formula; case; functional; remark; result
adsorbate-free Si(100) with buckled Si-Si dimers in a p(2×2) arrangement; "surface Si atom (bonded to 3 Si, and to O of the adsorbate; 0.3 Å below the adsorbate-free surface's top heavy atom; one of 2 alike) beside reacted H2O2 (split into 2 × OH (on Si)), coverage 0.85 per nm²"; HSE06 ΔSCF on r²SCAN+rVV10 geometries; other products may be lower; "core-level Si 2p3/2 binding energy (from the vacuum level of the adsorbate-free surface, calibrated to one measured line) 104.98 eV; core-level Si 2p3/2 binding-energy shift (relative to the substrate's own line) 0.69 eV"
ZnO (P63mc) with Y on 2.78% of the Zn sites (1.2×10²¹ cm⁻³); periodic array of neutral dopants, at the undoped r2SCAN lattice, no spin-orbit coupling; TASK on r²SCAN geometries; not checked against measurements; number of free electrons per dopant 1